crystal	symmetry	case	method	remark	result	measured
hexagonal NiBaS3	P63/mmc, no. 194	-	TASK	-	average DOS within approximately ±0.2 eV of the Fermi level 0.167 states/eV per atom	-
trigonal Cu5NiRh4	P3m1, no. 156	-	DFT-r2SCAN	-	average DOS within approximately ±0.2 eV of the Fermi level 0.826 states/eV per atom; spin polarization P close to the Fermi level -17.21 %; highest spin magnetic moment among all atomic sites 0.825 μB	-
trigonal NbHf2S3Te3	P3m1, no. 156	ε_biax = -3% in the (0001) plane	HSE12	-	average DOS within approximately ±0.2 eV of the Fermi level 0.299 states/eV per atom	-
W2Ge	P-31m	-	TM	-	average DOS within approximately ±0.2 eV of the Fermi level 0.515 states/eV per atom	-
V3HfCN3	P4/mmm	-	DFT-PBEsol	-	average DOS within approximately ±0.2 eV of the Fermi level 0.742 states/eV per atom; highest spin magnetic moment among all atomic sites 0.490 μB	-
orthorhombic RhCaSe3	Cmcm, no. 63	ε_biax = +2% in the (001) plane	DFT-r2SCAN	-	average DOS within approximately ±0.2 eV of the Fermi level 0.591 states/eV per atom; strain energy Es 5.482 meV per atom; mean in-plane stress σ∥ (positive = tensile) 2.003 GPa	-
rhombohedral Ni3IrTi4	R-3m, no. 166	ε_biax = -1.6% in the (0001) plane	HSE03	-	average DOS within approximately ±0.2 eV of the Fermi level 0.821 states/eV per atom; strain energy Es 4.128 meV per atom; mean in-plane stress σ∥ (positive = tensile) -3.352 GPa	-
Ag5Ge	Amm2	-	rMS-RPBEl	-	average DOS within approximately ±0.2 eV of the Fermi level 0.307 states/eV per atom	-
trigonal ordered Zr1.5Ti0.5CSn	P3m1, no. 156	+3.6% uniaxial deformation along [11-20], cell otherwise fixed	DFT-HSE06	-	average DOS within approximately ±0.2 eV of the Fermi level 0.330 states/eV per atom; strain energy Es 17.61 meV per atom; uniaxial stress (+ tensile, − compressive) 8.865 GPa	-
tetragonal Rh5HfY4	P4/mmm, no. 123	+1% axial strain in the [001] direction	DFT-PBEsol	-	average DOS within approximately ±0.2 eV of the Fermi level 0.484 states/eV per atom	-
B4N2PBi	Cm	-	DFT-PBEsol	-	average DOS within approximately ±0.2 eV of the Fermi level 0.262 states/eV per atom	-
tetragonal Zr5Te4	I4/m, no. 87	ε_biax = -4.5% in the (001) plane	DFT-PBEsol	-	average DOS within approximately ±0.2 eV of the Fermi level 0.574 states/eV per atom; strain energy Es 46.74 meV per atom; mean in-plane stress σ∥ (positive = tensile) -6.888 GPa	-
monoclinic AlPd2Ni3	C2/m, no. 12	using the Ni3Cu2Al cell parameters	DFT-r2SCAN	-	average DOS within approximately ±0.2 eV of the Fermi level 0.835 states/eV per atom	-
tetragonal CoPtSr2Si2	P-4m2, no. 115	ε_biax = +1.6% in the (001) plane	WC	-	average DOS within approximately ±0.2 eV of the Fermi level 0.671 states/eV per atom	-
tetragonal Sn4Pt3RhLa2	P-4m2, no. 115	-	DFT-PBEsol	-	average DOS within approximately ±0.2 eV of the Fermi level 0.642 states/eV per atom	-
Zr6GeSb	Pm-3	-	DFT-HSE06	-	average DOS within approximately ±0.2 eV of the Fermi level 1.030 states/eV per atom	-
monoclinic Mg2Sr3Sb4	C2/m, no. 12	-	DFT-r2SCAN	-	average DOS within approximately ±0.2 eV of the Fermi level 0.113 states/eV per atom	-
Ti2WAl2	C2/m	+2.4% biaxial strain in the (001) plane, other dimensions held	DFT-PBEsol	-	average DOS within approximately ±0.2 eV of the Fermi level 0.760 states/eV per atom; strain energy Es 19.05 meV per atom; mean in-plane stress σ∥ (positive = tensile) 7.548 GPa	-
tetragonal GaCo4	I4/m, no. 87	-	DFT-r2SCAN	-	average DOS within approximately ±0.2 eV of the Fermi level 0.680 states/eV per atom; spin polarization P close to the Fermi level -55.31 %; highest spin magnetic moment among all atomic sites 1.770 μB	-
tetragonal In2PdMg5	I4/mmm, no. 139	ε_biax = -0.5% in the (001) plane	optB88-vdW	doubtful	average DOS within approximately ±0.2 eV of the Fermi level 0.326 states/eV per atom	-
tetragonal Cu2SiS4	I-42m, no. 121	using the Cu2SiSe4 cell parameters	DFT-r2SCAN	-	average DOS within approximately ±0.2 eV of the Fermi level 1.145 states/eV per atom	-
cubic Ti3Te	Pm-3n, no. 223	+1% axial strain in the [001] direction	WC	-	average DOS within approximately ±0.2 eV of the Fermi level 1.534 states/eV per atom	-
Ni	Im-3m	-	WC	-	average DOS within approximately ±0.2 eV of the Fermi level 1.811 states/eV per atom; mean carrier speed at the Fermi energy 2.559 10⁵ m/s; spin polarization P close to the Fermi level -51.98 %; highest spin magnetic moment among all atomic sites 0.525 μB	Ni (fcc, Fm-3m): ordered moment = 0.6 μB (for Ni, 0 K, neutron diffraction)
Nb5Ni	Cmmm	+2% uniaxial strain along [001]	DFT-r2SCAN	-	average DOS within approximately ±0.2 eV of the Fermi level 0.975 states/eV per atom; strain energy Es 3.444 meV per atom; uniaxial stress (+ tensile, − compressive) 3.324 GPa	-
TiMo5NiPt	Pmm2	on the lattice of TiTa5NiPt	BEEF-vdW	-	average DOS within approximately ±0.2 eV of the Fermi level 1.283 states/eV per atom	-
hexagonal AlZnY	P63/mmc, no. 194	ε_biax = -3.6% in the (0001) plane	SG4	doubtful: the average over energy may be far from the value at the Fermi level itself, and can even change the other way	average DOS within approximately ±0.2 eV of the Fermi level 0.565 states/eV per atom	-
trigonal NbSSe	P3m1, no. 156	-	DFT (LDA)	-	average DOS within approximately ±0.2 eV of the Fermi level 0.961 states/eV per atom	-
Pt3S3Se2Te	P3m1	-	r2SCAN+D3(BJ)	-	average DOS within approximately ±0.2 eV of the Fermi level 0.537 states/eV per atom	-
tetragonal Pt4ScCa3	P4/mmm, no. 123	-	HSE03	doubtful	average DOS within approximately ±0.2 eV of the Fermi level 0.384 states/eV per atom	-
monoclinic Al2Pt3Cu3Ni2	Pm, no. 6	-	DFT-r2SCAN	-	average DOS within approximately ±0.2 eV of the Fermi level 0.526 states/eV per atom; spin polarization P close to the Fermi level -27.61 %; highest spin magnetic moment among all atomic sites 0.807 μB	-
orthorhombic GaHf2Si2	Immm, no. 71	-	SCAN+rVV10	-	average DOS within approximately ±0.2 eV of the Fermi level 0.407 states/eV per atom	-
NbCu	P4/nmm	-	DFT-HSE06	-	average DOS within approximately ±0.2 eV of the Fermi level 0.657 states/eV per atom; mean carrier speed at the Fermi energy 4.566 10⁵ m/s	-